Computed values

crystal, space group, case, functional, remark, result
BAl3N2As2, "P3m1, No. 156", -, HSE, -, computed E_gap 0.00 eV
ordered Mg0.2Zn0.8S0.8Se0.2, "R3m, No. 160", -, HSE, -, computed Eg^dir 2.819 eV
K2SF6, "Fm-3m, No. 225", -, r²SCAN, doubtful, harmonic mean of the directional hole effective masses 4.728 m₀
SrCuGe, "P63/mmc, No. 194", -, optB88-vdW, -, density of electronic states g(E) within roughly 0.2 eV on either side of the Fermi level 0.845 states/eV per atom
Zr2TiAl, "Fm-3m, No. 225", -, HSE, doubtful, lowest zone-center optical phonon frequency (negative if imaginary) 174.5 cm^-1
ordered Sn0.4Ge0.3Si0.3, "R3m, No. 160", -, GGA-PBEsol, -, density of electronic states g(E) within roughly 0.4 eV on either side of the Fermi level 0.169 states/eV per atom
Sb2OSTe, "C2/m, No. 12", -, r2SCAN+D3(BJ), -, cell volume per atom 24.8 Å^3/atom
ZrCuAl2, Cmcm, -, PET-OMat-S (machine-learned potential), -, cell volume per atom 16.4 Å^3/atom
TiNbRu2, "P4/mmm, No. 123", +3.6% shear strain between [100] and [001], OFR2, -, density of electronic states g(E) within roughly 0.2 eV on either side of the Fermi level 1.015 states/eV per atom; mean magnitude of the group velocity on the Fermi surface 3.175 10⁵ m/s; E_strain 5.374 meV/atom; σ_shear 3.149 GPa
Ti3Nb3C4N2, "P4mm, No. 99", -, PET-OMAD-S (machine-learned potential), -, bulk modulus K 267 GPa
AgCd2GaSe4, I-42m, -, MACE-MPA-0 (machine-learned potential), -, cell volume per atom 28.0 Å^3/atom
CaHgI2, "R-3m, No. 166", +1.5% biaxial strain in the (11-20) plane, r²SCAN, -, computed Eg^dir 3.728 eV